When magnesium diffusing by the vacancy mechanism in AlIr (Pm-3m, #221) (substituting for Al, as a complex with a vacant Al site) is calculated with r²SCAN (remark: not checked against measurements; the ideal crystal is unstable in this method; activation energies built on it missed their lab check), the migration barrier (in all three dimensions) is 2.77 eV and the top of the highest hop in which the guest moves (above the lowest guest-vacancy pair) is 2.77 eV.
We ran GGA-PBEsol on diffusion of the N vacancy along the Σ3 (112)[1-10] symmetric tilt grain boundary in rock-salt TiN (remark: not checked against measurements) and found that its migration barrier (along [1-10]) is 2.38 eV, its migration barrier (along [11-1]) is 3.81 eV, its migration barrier in the easiest direction minus the bulk's is -1.33 eV and its migration barrier in the easiest direction minus the bulk's, plus the segregation energy is -1.77 eV.
We ran RPBE on r2SCAN geometries on diffusion of interstitial chromium in Nb (Im-3m, #229) (remark: not checked against measurements; activation energies built on it missed their lab check) and found that its migration barrier (in all three dimensions) is 0.12 eV.
We ran optB86b-vdW on r2SCAN geometries on diffusion of interstitial lithium in Ta (Im-3m, #229) (remark: not checked against measurements; too small to resolve in some methods; activation energies built on it missed their lab check) and found that its migration barrier (in all three dimensions) is -0.01 eV.
We ran r²SCAN on indium diffusing by the vacancy mechanism in RuSi (Pm-3m, #221) (substituting for Si, as a complex with a vacant Si site) (remark: not checked against measurements; activation energies built on it missed their lab check) and found that its migration barrier (in all three dimensions) is 2.44 eV and its top of the highest hop in which the guest moves (above the lowest guest-vacancy pair) is 2.44 eV.
When diffusion of the pair of substitutional P and a vacancy on Si sites along the Σ11 (113)[1-10] symmetric tilt grain boundary in fluorite CoSi2 is calculated with r²SCAN (remark: not checked against measurements; a lower path may exist), the migration barrier (along [1-10]) is 2.01 eV, the migration barrier (along [33-2]) is 2.81 eV, the migration barrier in the easiest direction minus the bulk's is 0.01 eV and the migration barrier in the easiest direction minus the bulk's, plus the segregation energy is -1.53 eV.
When indium diffusing by the vacancy mechanism in NbSi2 (P6_222, #180) (substituting for Si, as a complex with a vacant Si site) is calculated with PBEsol on r2SCAN geometries (remark: not checked against measurements; activation energies built on it missed their lab check), the migration barrier (along [001]) is 0.97 eV, the upper bound on the migration barrier (in all three dimensions) is 1.03 eV and the top of the highest hop in which the guest moves (above the lowest guest-vacancy pair) is 0.56 eV.
When diffusion of the interstitial O along the coincidence interface of tetragonal MoSi2(110) with two sheets of graphene (commensurate 4:13 surface cells, θ = 13.9°, ε(graphene) = 2.1%, 1.8%) is calculated with rev-vdW-DF2 (remark: the same calculation in r2SCAN missed its lab check; an idealized interface), the migration barrier (along [-111]) is 0.43 eV, the migration barrier (in the plane, perpendicular to [-111]) is 0.43 eV, the migration barrier in the easiest direction minus the bulk's is -0.42 eV and the migration barrier in the easiest direction minus the bulk's, plus the segregation energy is -4.28 eV.